Calculated properties

| Crystal | Space group | System | Theory | Remark | Energy of defect formation with the Fermi level at the gap centre [eV] |
|---|---|---|---|---|---|
| triclinic MoNdO4Br | P-1, no. 2 | point defect V(Nd), 2i site at (0.14, 0.13, 0.73), under the growth conditions most favorable for the defect | r²SCAN with HSE06 band edges | - | 4.59 |
| rhombohedral TiZrPb2O6 | R3m, no. 160 | point defect Co(i), in the growth environment that most promotes this defect | r²SCAN with HSE06 band edges | further charges may be stable | 1.10 |
| monoclinic VGaO4 | C2/m, no. 12 | point defect v(O), 4i site at (0.14, 0, 1.0), under the growth conditions most favorable for the defect | r²SCAN with HSE06 band edges | - | 0.21 |
| Mg2GeSe4 | Pnma | Mg vacancy, site 4c at 0.23 0.25 0.5, in the growth that favours it most | r²SCAN with HSE06 band edges | further charges may be stable | 1.18 |
| rhombohedral GaInZnO4 | R3m, no. 160 | point defect N(i), in the growth environment that most promotes this defect | r²SCAN with HSE06 band edges | further charges may be stable | 4.52 |
| CdZn4O5 | I-4m2 | Cd vacancy, in the growth that favours it most | r²SCAN with HSE06 band edges | further charges may be stable | 3.84 |
| orthorhombic ZnSiAsP | I212121, no. 24 | point defect Nd(Zn), in the growth environment that most promotes this defect | r²SCAN with HSE06 band edges | - | 2.79 |
| orthorhombic Mg2OSe | Pmmn, no. 59 | point defect H(i), in the growth environment that most promotes this defect | r²SCAN with HSE06 band edges | - | 2.41 |
| triclinic Y2SrSi3O10 | P-1, no. 2 | point defect V(Si), 2i site at (0.17, 0.23, 0.04), under the growth conditions most favorable for the defect | r²SCAN with HSE06 band edges | further charges may be stable | 3.62 |
| trigonal Zn7MgO8 | P3m1, no. 156 | point defect Al(Zn), 3d position, fractional coordinates 0.83, 0.17, 0.5, optimal growth conditions for forming this defect | r²SCAN with HSE06 band edges | - | -1.00 |
| tetragonal Al2CuAgS4 | I-42m, no. 121 | point defect V(Ag), in the growth environment that most promotes this defect | r²SCAN with HSE06 band edges | - | -0.48 |
| orthorhombic BaSi6N8 | Imm2, no. 44 | point defect V(N), 4c site (0.22, 0, 0.54), most favorable growth conditions for this defect | r²SCAN with HSE06 band edges | - | 1.35 |